Computed values

Task: estimate the HSE06 result for the (010) surface plane of double perovskite LiLa2ReO6 (8.5 Å slab) (remark: doubtful: differences from other cells or methods may come from unequal k-meshes, smearings or other settings).
Answer: max. atomic spin moment ms 1.078 μB

Q: What does r²SCAN give for Pb_In (site 2 of 2) in YSc2In3Te6 in C2/m (1 of 9 replaced)?
A: The lattice parameter a is 7.476 Å, the unit-cell edge length b is 12.88 Å, the c lattice constant is 8.258 Å, the ⟨d⟩ from the doped site to its 6 NNs is 3.295 Å and the relative variation of the volume per atom is -0.641 %.

Q: What does PET-MAD-S 1.6 (machine-learned potential) give for FrCs3CuBr3 in Amm2?
A: The Voigt–Reuss–Hill shear modulus is 5.20 GPa, the E_VRH is 13.15 GPa, the maximum zone-centre phonon frequency ω_max of the modelled cell is 74.31 cm^-1, the mixing energy relative to Fr4CuBr3 and Cs4CuBr3 in the Cmmm structure is 1.290 meV/atom, the Poisson's ratio (Hill) is 0.265 and the vL (polycrystal) is 2.038 km/s.

Q: What does r2SCAN+rVV10 give for the (010) surface plane of ordered Cd0.5Hg0.5S in Pmc21 (21.5 Å slab)?
A: The electron affinity χ is 5.15 eV.